DFT results

[PBE] 2H-SiC, substitutional nitrogen on the carbon site (N_C), 1-in-18 replacement (remark: doubtful: it includes the strain energy of another functional's geometry): substitutional energy = 0.7 eV
[PBEsol] Ni₃In₂Bi₂ [C2/m], (001) facet, 5.1 Å thick: electronic DOS in a window of about ±0.2 eV centered on the Fermi energy = 0.568 states/eV per atom